Calculated properties

DD-PBE0 on HSE06 geometries gives the Al-Si pair (Al_Hf–Si_Hf) in ferroelectric orthorhombic HfO₂ (charge 0, spin 1/2, about C1 symmetry, nucleus: O with 1 Si at 1.67 Å and 2 Hf at 2.22 to 2.33 Å, 2.67 Å from the atom with the most spin) (remark: a lower, rearranged state exists; the electron may be partly the host's own) an isotropic ¹⁷O hyperfine constant A_iso of -2.13 MHz, a ¹⁷O anisotropic hfi parameter (A∥ − a)/2 of -3.43 MHz and a spin-up minus spin-down electron count in the atom's Voronoi cell of 0.017 electrons.

r2SCAN on HSE06 geometries gives a Ni interstitial in corundum (Al₂O₃) (charge -1, spin 1/2, about C1 symmetry, nucleus: O with 3 Al at 1.82 to 1.90 Å and 1 Ni at 1.97 Å, 1.97 Å from the atom with the most spin) (remark: this charge is never the stable one; in a test radical the isotropic part was over 25% off the all-electron value) an isotropic ¹⁷O hyperfine constant A_iso of -173 MHz and a ¹⁷O anisotropic hfi parameter (A∥ − a)/2 of -20.2 MHz.